First-principles data

Formula & Space group & System & Theory & Remark & Result \\
\hline
TiW$_2$HfSi$_4$ & Pm, #6 & - & HSE06 & - & mean density of states in a window of roughly ±0.2 eV centred on E$_F$ 0.148 states/eV per atom \\
Pt3Mg & Cmmm & - & PBEsol & without LO-TO splitting & maximum zone-center phonon frequency (no LO-TO splitting) 283 cm^-1 \\
In$_2$AuAg & P$\bar{3}$m1, #164 & - & r²SCAN & - & mean density of states in a window of roughly ±0.2 eV centred on E$_F$ 0.401 states/eV per atom; ⟨v$_F$⟩ 10.61 10⁵ m/s; free-carrier plasma energy averaged over all directions 7.894 eV; bare in-plane plasma frequency ω$_p$,ab 8.244 eV; free-carrier plasma energy in the c direction 7.143 eV; (ρλ)_avg over directions 9.404 10⁻¹⁶ Ω m² \\
AuRbO$_2$ & C2/m, #12 & - & PBEsol & - & lowest q = 0 optical phonon frequency ν$_{opt}$ (minus sign if imaginary) 62.60 cm^-1; average high-frequency dielectric constant 4.222; threshold energy for strong absorption (10 per micrometer) 3.312 eV; spectral reflectance at 589 nm 17.01 %; index of refraction n for 589 nm light 2.403; 589 nm extinction coefficient 0.022 \\
TaTiZnGa & I-4m2 & - & PBEsol & - & lowest q = 0 optical phonon frequency ν$_{opt}$ (minus sign if imaginary) 142.9 cm^-1; basal-plane ρ$_e$-ph at 300 K 16.46 uOhm cm; phonon contribution to the c-axis resistivity at 300 K 50.52 uOhm cm; λ 0.466; mean free path l$_e$ of conduction electrons at 300 K 6.155 nm \\
Mo$_3$Nb$_2$Ti & Cmmm, #65 & - & PBEsol & - & Debye temperature (elastic) 326.5 K \\
Li$_4$OBr$_2$ & I4/mmm, #139 & uniaxial [110] strain of +0.75% & HSE06 & without LO-TO splitting & maximum zone-center phonon frequency (no LO-TO splitting) 536 cm^-1 \\
LiYS2 & I41/amd & - & B1WC & - & theoretical E$_g$ (direct) 2.913 eV \\